First-principles data

crystal  space group  case  functional  remark  result
TiNF  F-43m  -  PBEsol  -  static dielectric constant 126.2
TaGe2  I4/mmm  +2% uniaxial strain along [100]  PET-OMat-S (machine-learned potential)  without LO-TO splitting  highest zone-center phonon frequency 207 cm⁻¹
ordered Ta0.25Nb0.75N  P-6m2  uniaxial strain ∥ [0001]: -0.75%  PET-OMAD-S (machine-learned potential)  -  volume 10.6 Å³ per atom
Mg3SSeTe  P3m1  uniaxial strain ∥ [11-20]: -1%  r2SCAN+rVV10  -  hole mass (harmonic mean over directions) 0.499 m_e